First-principles data

Calculations on the reaction O-H* + (O)2GaEt* → (O)3Ga* + C2H6 (later ligand exchange; following O-H* + GaEt3 → O-GaEt2* + C2H6 and then O-H* + O-GaEt2* → (O)2GaEt* + C2H6; the grafted Ga is bonded to two O and one OH of the surface) on hydroxylated α-Al2O3(0001), with 15.3 bridging OH per nm² (1.37 nm² cell) with HSE06-D3(BJ)//r2SCAN+rVV10 (remark: not checked against measurements) yield a reaction energy to the separated products of 0.52 eV, a ΔE_rxn to the adsorbed products, prior to product desorption of 0.32 eV and a ΔE_des (gaseous product) of 0.21 eV. Calculations on the reaction Si-CH3 + CH3OH → Si-OCH3 + CH4 of one molecule with one Si-CH3 bond in non-crystalline SiC hydrogenated to 42 at.% H (cell formula Si40C44H60) (at one 1.86 Å bond picked as typical, with the attacked Si bonded to 4 C, and the leaving C to 3 H and 1 Si at angles of 107°, 113° and 114° to the bond) with r2SCAN on r2SCAN+rVV10 geometries (remark: the same calculation in r2SCAN+rVV10 missed its lab check on reaction energies; the glass is a bond-switching model) yield a reaction energy (relative to the gas-phase molecule and pristine glass, by-product in the gas phase, negative if exothermic) of -1.21 eV. With rev-vdW-DF2, we obtain for CHNH2* → CHNH* + H* on the Al-terminated NiAl(100) surface (remark: not checked against measurements) an energy change of the surface reaction, each species adsorbed on its own of -0.93 eV. With optB88-vdW//rev-vdW-DF2, we obtain for the reaction N2H4* → 2 NH2* on Mo(321) precovered with 3.0 (CH3)3CN per nm² (1.67 nm² cell) (remark: not checked against measurements; the layer has a lower arrangement that the search missed; the search may have missed a lower arrangement of the layer) an energy change of the surface reaction, each species adsorbed on its own of -3.35 eV. With rev-vdW-DF2, we obtain for AlH(CH3)2F(ads) → AlH(CH3)F(ads) + CH3(ads) on mixed-terminated (Al/Ru) RuAl(110) (remark: this method puts whole depositions too far uphill) an energy change of the surface reaction, each species adsorbed on its own of -0.92 eV. With rev-vdW-DF2, we obtain for the elementary step Ru(cyclo[CH2CHCHCHCHCH])(CO)3(ads) → Ru(CO)3(ads) + cyclo[CH2CHCHCHCHCH](ads) on the Ru(10-11) surface (remark: this method puts whole depositions too far uphill; an adsorbate's ring lies on the surface, and has nearly left its metal; a ligand is bound by another atom than usual) an energy change of the surface reaction, each species adsorbed on its own of -0.22 eV. With rev-vdW-DF2, we obtain for the reaction Rh(Cp)* → Rh(cyclo[CCHCHCHCH])* + H* on Si-terminated MnP-type RhSi(011) (axes b < a < c) precovered with 15.2 Si per nm² (1.58 nm² cell) (remark: this method puts whole depositions too far uphill; the surface itself rearranges; an adsorbed state may be short-lived) an energy change of the surface reaction, each species adsorbed on its own of -0.66 eV. With optB88-vdW//rev-vdW-DF2, we obtain for the CHC(O)CC(O)O* + O* → CC(O)CC(O)O* + OH* step on the (100) surface of Ir (remark: not checked against measurements) an energy change of the surface reaction, each species adsorbed on its own of 0.25 eV. Calculations on the reaction hfac* → CF3C(O)CC(CF3)O* + H* on Al/Cu-terminated η2-CuAl(001) (axes b < c < a) (hfac: hexafluoroacetylacetonate) with optB88-vdW//rev-vdW-DF2 (remark: not checked against measurements) yield an energy change of the surface reaction, each species adsorbed on its own of 0.67 eV. Calculations on H loss from adsorbed HCOOH to give COOH* and H* on Rh(211) after preadsorption of 1.7 C5H5 per nm² (1.78 nm² cell) with RPBE//rev-vdW-DF2 (remark: not checked against measurements; the search may have missed a lower arrangement of the layer) yield an energy change of the surface reaction, each species adsorbed on its own of -0.78 eV. With rev-vdW-DF2, we obtain for the reaction SiH2SiH2* → 2 SiH2* on Si-terminated ZrSi2(021) (axes c < a < b) (remark: not checked against measurements) an energy change of the surface reaction, each species adsorbed on its own of 0.28 eV. Calculations on the reaction SiH2I2* → SiH2I* + I* on Si-terminated CoSi2(111) precovered with 0.7 iPr-dad per nm² (1.49 nm² cell, iPr-dad: 1,4-diisopropyl-1,4-diazabutadiene) with optB88-vdW//rev-vdW-DF2 (remark: not checked against measurements) yield an energy change of the surface reaction, each species adsorbed on its own of -1.29 eV. With PBE0-D3(BJ) on r2SCAN+rVV10 geometries, we obtain for the reaction Hf-O + NH3 → Hf-NH2 + H-O of one molecule with one Hf-O bond in La2Hf2O7 in non-crystalline form (at one 2.02 Å bond picked as typical, with the attacked Hf bonded to 6 O, and the leaving O to 2 Hf and 1 La at angles of 104° and 138° to the bond) (remark: the same calculation in r2SCAN+rVV10 missed its lab check on reaction energies; a learned potential made the glass; other bonds change too; the search is unsure in glasses with a metal; the attacked bond doesn't fully break) a reaction energy relative to the gas-phase molecule and the pristine glass (negative = exothermic) of 1.67 eV. With RPBE//r2SCAN+rVV10, we obtain for the reaction SiH4(g) + H* → SiH3* + H2(g) (exchange with a surface group; the molecule's H atom bonds to the surface group's H atom, and the rest of the molecule stays on the surface) at a surface P atom on H-terminated InP(001)-(2×2) (one H on each dimer, 1.39 nm² cell) (remark: not checked against measurements) an E_rxn (separated products vs. separated reactants) of 0.08 eV, an E(separated products, best site found) − E(separated reactants) of -0.11 eV and a reaction energy from separated reactants to adsorbed products, before desorption of 0.08 eV. Calculations on the reaction Zn-O-H* + SiH(NMe2)3 → Zn-O-SiH(NMe2)2* + HNMe2 (next cycle's ligand exchange; following O-H* + ZnMe2 → O-ZnMe* + CH4 and then O-ZnMe* + H2O → O-Zn(OH)* + CH4; the grafted Zn is bonded to one O and one OH of the surface) on α-cristobalite SiO2(101) with 4.9 single silanols per nm² (1.63 nm² cell) with r2SCAN+rVV10 (remark: not checked against measurements; the by-product is still bonded; the reference surface relaxed to a lower form) yield a reaction energy from isolated reactants to adsorbed products (before desorption) of -0.73 eV and a ΔE_des (gaseous product) of 0.04 eV. Calculations on the elementary step Al(Me-amd)(CH3)2* → Al(CH3)2* + Me-amd* on the Al-terminated Ni2Al3(10-11) surface (Me-amd: N,N'-dimethylacetamidinate) with RPBE//rev-vdW-DF2 (remark: this method puts whole depositions too far uphill) yield an energy change of the surface reaction, each species adsorbed on its own of -0.57 eV. With rev-vdW-DF2 on r2SCAN+rVV10 geometries, we obtain for the reaction B-C + CH3OH → B-OCH3 + H-C of one molecule with one B-C bond in Si28B24N54C8H10 model of amorphous SiBCN with 8 at.% hydrogen (at one 1.55 Å bond picked as typical, with the attacked B bonded to 2 N and 1 C, and the leaving C to 2 B and 2 Si at angles of 99°, 111° and 118° to the bond) (remark: the same calculation in r2SCAN+rVV10 missed its lab check on reaction energies; the glass is a bond-switching model; this glass's gap and easiest reactions may be those of defects) a reaction energy relative to the gas-phase molecule and the pristine glass (negative = exothermic) of -0.01 eV. With r2SCAN+rVV10//rev-vdW-DF2, we obtain for the dissociation of adsorbed SiFI into adsorbed SiF and I on the Si/Ti-terminated Ti5Si3(0001) surface (remark: not checked against measurements; run without spin, with rev-vdW-DF2's change with spin added; the program warned about an electronic state) an energy change of the surface reaction, each species adsorbed on its own of -0.97 eV. Calculations on Si2H6* → 2 SiH3* on Si-terminated tetragonal MoSi2(112) with 16.9 F/nm² preadsorbed (1.24 nm² cell) with rev-vdW-DF2 (remark: not checked against measurements; the surface itself rearranges; the layer rearranges into a higher form than its reference, and a lower one may exist; the layer has a lower arrangement that the search missed; may include a further rebuilding of the surface) yield an energy change of the surface reaction, each species adsorbed on its own of 1.05 eV. With rev-vdW-DF2//r2SCAN+rVV10, we obtain for the reaction Pt(MeCp)Me3 → Pt(MeCp)Me2* + Me* (dissociative adsorption) on bare Cu(111) (0.88 nm² cell) (remark: not checked against measurements; other bonds change too) a reaction energy relative to the separated reactants of -1.34 eV. With RPBE//rev-vdW-DF2, we obtain for the dissociation of adsorbed Hf(NH3)Br4 into adsorbed Hf(NH2)Br4 and H on the Hf/N-terminated HfN(100) surface (remark: this method puts whole depositions too far uphill) an energy change of the surface reaction, each species adsorbed on its own of -0.65 eV. Calculations on the dissociation of adsorbed Zn(C2H5)2F into adsorbed Zn(C2H5)2 and F on W(110) with rev-vdW-DF2 (remark: this method puts whole depositions too far uphill; an adsorbate has partly split) yield an energy change of the surface reaction, each species adsorbed on its own of -0.20 eV. Calculations on the reaction Ge-Se + NH3 → Ge-NH2 + H-Se of one molecule with one Ge-Se bond in GeSe in non-crystalline form (at one 2.43 Å bond picked for a low transition state, with the attacked Ge bonded to 2 Se and 2 Ge, and the leaving Se to 2 Ge at an angle of 94° to the bond) with r2SCAN+rVV10 (remark: this method missed its lab check on reaction energies; a learned potential made the glass; other bonds change too) yield a reaction energy relative to the gas-phase molecule and the pristine glass (negative = exothermic) of 0.42 eV. With rev-vdW-DF2//r2SCAN+rVV10, we obtain for the reaction NH2* + H* → NH* + H2(g) (elimination from an adsorbed fragment; the group's H leaves with the other site's H, and its N atom bonds to that site) at two bonded surface atoms (In-NH2 and N-H) on otherwise clean InN(10-10) (1.61 nm² cell) (remark: not checked against measurements; the surface rearranged as it relaxed) a reaction energy to the separated products of 3.37 eV, a reaction energy with products still adsorbed of 3.30 eV and an energy required to desorb the gaseous product of 0.07 eV.